First-principles data

Compound & Space group & Case & Functional & Remark & Result & experiment \\
\hline
rock-salt ScS & Fm-3m & (110) surface, 9.1 Å film & r2SCAN+rVV10 & doubtful: it includes the strain energy of another functional's geometry & surface energy σ 1.32 J m⁻² & - \\
Pd4As3PBr4 & P1 & - & DFT-PBE & - & density 5.917 g/cm3; average nearest-neighbor distance 2.406 Å; unit-cell edge length a 5.907 Å; b 6.884 Å; c 6.909 Å; average nearest-neighbor distance around P (CN = 4) 2.345 Å & - \\
rutile SnO2 & P42/mnm & (001) surface, 6.4 Å film & HSE06@PBE & - & E_vac − E_CBM 5.89 eV & SnO2 (P42/mnm): electron affinity 4.8 eV \\
bridgmanite (MgSiO3) & Pnma & (001) surface, 7.1 Å film & HSE06@PBE & - & E_vac − E_CBM 2.73 eV & - \\
Ni2SeS & P3m1 & B substituting for S, 1 in 9 & DFT (r2SCAN) & doubtful: it includes the strain energy of another functional's geometry & substitutional energy 1.00 eV & - \\
BaPd2As2 (barium palladium arsenide) & P2/m, monoclinic & neutral Ba vacancy defect (Vac_Ba), 30-atom supercell, referenced to the pure elements & DFT-PBEsol & - & formation enthalpy 4.04 eV & - \\
GaAlNAs & R3m & (11-20) surface, 7.0 Å film & DFT-PBE & - & ionization potential (IP) 4.74 eV & - \\
Ba2HfZrO6 & P4/mmm & P substituting for O (next to 2 Zr), 1 in 18 & DFT-PBE & - & total spin magnetic moment of the cell 1 μB; maximum site-projected spin moment 0.306 μB & - \\
Ta-Ru compound TaRu3 & Pm-3m, cubic & (1 1 1) surface, d_slab = 6.7 Å & DFT (r2SCAN) & - & electronic DOS in a window of about ±0.2 eV centered on the Fermi energy 1.100 states/eV per atom & - \\
quartz (silicon(IV) oxide) & P3_121, trigonal & neutral O vacancy defect (Vac_O), 27-atom host supercell, Si-rich regime & PET-OMat-S (machine-learned potential) & - & formation enthalpy 1.12 eV & - \\
HfSSe & P3m1, trigonal & nanosheet, 1L nanosheet & PET-MAD-S 1.6+D3(BJ) (machine-learned potential) & - & formation energy -1.64 eV atom⁻¹ & - \\
Ga3As2Sb & Cc, monoclinic & (0 1 0) surface, d_slab = 10.7 Å & DFT-PBEsol & - & average nearest-neighbor distance 2.469 Å; slab thickness between the outermost nuclei 9.107 Å; minimum distance between any two atoms 2.390 Å & - \\
wurtzite AlN & P63mc & neutral Al vacancy, under -0.5% of biaxial strain in the (0001) plane, 36-atom cell, N-rich & WC & doubtful: it includes the strain energy of another functional's geometry & formation enthalpy 6.68 eV & - \\
HfTiSi3Ge & Cm, monoclinic & - & BLYP & - & electronic DOS in a window of about ±0.4 eV centered on the Fermi energy 0.305 states/eV per atom & - \\
Ag-Cu-Sn compound AgCu2Sn & P-6m2, hexagonal & (11-20) surface, d_slab = 8.1 Å & DFT (r2SCAN) & - & average nearest-neighbor distance 2.529 Å; slab thickness between the outermost nuclei 7.438 Å; minimum distance between any two atoms 2.399 Å & - \\
Sn2GeCSi8 & Cm, monoclinic & - & PET-OMat-S (machine-learned potential) & - & volume per atom 22.3 Å³ per atom & - \\
GeSSe & C2, monoclinic & - & r2SCANh & - & calculated maximum gap around the Fermi energy 2.551 eV; calculated E_LUMO − E_HOMO 2.551 eV & - \\
BaSrZrRuO6 & Pmmm, orthorhombic & - & DFT (LDA) & - & electronic DOS in a window of about ±0.4 eV centered on the Fermi energy 0.424 states/eV per atom; spin polarisation near the Fermi level -1.94 %; maximum site-projected spin moment 0.262 μB & - \\
ordered W0.5Mo0.5N & P3m1, trigonal & neutral W vacancy defect (Vac_W) (site 1 of 2), 32-atom supercell, referenced to the pure elements & MACE-MPA-0 (machine-learned potential) & - & formation enthalpy -0.10 eV & - \\
zircon-type hafnium(IV) silicate & - & (1 1 0) surface, d_slab = 4.7 Å & DFT (LDA) & - & E_vac − E_CBM 4.36 eV & - \\
TiCrH (titanium chromium hydride) & Amm2, orthorhombic & (1 1 0) surface, d_slab = 6.2 Å & DFT-PBEsol & doubtful & surface energy σ 2.57 J m⁻² & - \\
LaYScAlO6 & R3, rhombohedral & - & vdW-DF-C09 & - & average electron effective mass 1.74 m_0 & - \\
GeSi2N4 & Pm, monoclinic & neutral antisite Ge on the Si sublattice (Ge_Si) (site 2 of 4), calculated in a cell of 28 atoms & GLLB-SC & - & calculated maximum gap around the Fermi energy 5.662 eV; calculated E_LUMO − E_HOMO 5.662 eV & - \\
ferrous chromite & Fd-3m, cubic & neutral Fe vacancy defect (Vac_Fe), calculated in a cell of 28 atoms & DFT (r2SCAN) & - & total spin magnetic moment of the cell 10 μB; maximum site-projected spin moment 3.874 μB & - \\
CdHgZn3S5 (cadmium mercury zinc sulfide) & R3m, rhombohedral & - & Stillinger-Weber (force field) & - & Voigt–Reuss–Hill shear modulus 31.71 GPa; Young's modulus (Voigt–Reuss–Hill average) 84.52 GPa; C11 134.6 GPa; C12 61.53 GPa; C13 58.47 GPa; C33 130.9 GPa & - \\
Mg2ZnO3 & Immm & (001) surface, 4.5 Å film & DFT-PBE & - & average nearest-neighbor distance 2.096 Å; slab thickness between the outermost nuclei 3.011 Å; minimum distance between any two atoms 2.055 Å & - \\
Li4B2O5 & C2/c, monoclinic & - & DFT-PBE & - & average nearest-neighbor distance around Li (CN = 4) 2.038 Å & - \\
Al2PAs & R3m & (11-20) surface, 11.8 Å film & DFT-PBEsol & - & ionization potential (IP) 5.51 eV & - \\
gamma-GaSe & R3m & sheet, 1 layer & HSE06@PBE & - & ionization potential (IP) 6.25 eV & GaSe (phase not stated): ionisation energy 5.4 eV \\
Pd-Ni compound Pd5Ni & P-3m1, trigonal & - & PET-OMat-S (machine-learned potential) & - & Voigt–Reuss–Hill shear modulus 45.97 GPa; Young's modulus (Voigt–Reuss–Hill average) 126.0 GPa; C11 240.5 GPa; C12 133.2 GPa; C13 111.8 GPa; C33 266.1 GPa & - \\
PdSb2 & Pa-3 & (111) surface, 7.5 Å film & DFT-PBEsol & - & average nearest-neighbor distance 2.710 Å; slab thickness between the outermost nuclei 6.925 Å; minimum distance between any two atoms 2.665 Å & - \\
Bi2O2Se & I4/mmm & neutral Se vacancy, 25-atom cell & DFT-PBE & - & mean radial shift ⟨Δr⟩ of the defect's first neighbours (negative if inward) 0.012 Å; largest displacement of a host atom 0.049 Å & - \\